formula	symmetry	system	functional	remark	result
Ni-Ag-Cu compound NiAgCu4	Cm, monoclinic	(010) surface plane, 7.4 Å film	EAM (force field)	-	surface energy γ 1.46 J m-2
antifluorite Mg2Ge	Fm-3m	neutral Ge vacancy, 24-atom cell, Mg-rich	PBEsol	-	formation energy 1.50 eV
TaVC2 (tantalum vanadium carbide)	R-3m, rhombohedral	-	PBEsol	-	electronic DOS in a window of about ±0.4 eV centered on the Fermi energy 0.417 states/eV per atom
rutile iridium oxide	-	(110) surface plane, 12.8 Å film	PBE	-	mean nearest-neighbour distance 1.971 Å; distance between the top and bottom atomic planes of the slab 12.06 Å; separation of the closest pair of atoms 1.946 Å
Pb3SSeTe	P3m1, trigonal	substitutional Al impurity at the Pb site (next to 3 S and 3 Te), 1 in 12	r2SCAN+rVV10	doubtful: the moment doesn't fit the electron count, so bands are partly filled on this k-mesh	total spin magnetic moment of the cell 0.778 μB; maximum site-projected spin moment 0.081 μB
Ti-Zn-Sn compound Ti2ZnSn	Pmmm, orthorhombic	-	PBE	-	electronic DOS in a window of about ±0.2 eV centered on the Fermi energy 0.766 states/eV per atom
CoPtSi2 (cobalt platinum silicide)	Pmc21, orthorhombic	-	PBEsol	-	V/N 13.1 Å3/atom
AsHg2I	R3m, rhombohedral	-	PBEsol	-	electronic DOS in a window of about ±0.2 eV centered on the Fermi energy 0.094 states/eV per atom